Simulation summary

| Compound | Space group | Method | Lowest optical phonon at the zone centre (negative if imaginary) [cm⁻¹] |
|---|---|---|---|
| Na₂H₄GaO₄Cl | P4/nmm | MACE-MPA-0+D3(BJ) (machine-learned potential) | 49.02 |